Calculated properties

crystal & system & functional & remark & quadrupole coupling C_Q of ¹⁷O [MHz] & field-gradient asymmetry η \\
\hline
a-InGaZnO4 & O atom (bonded to 2 In, 1 Ga and 1 Zn; 3.59 Å from the defect) at an O vacancy (charge 0; the missing O was bonded to 3 In and 1 Zn; nearest metals In at 1.5 Å, In at 2.0 Å, In at 2.4 Å, Zn at 2.5 Å and Zn at 3.1 Å) & r2SCAN & such values missed their lab check; a learned potential made the glass & -3.01 & 0.32 \\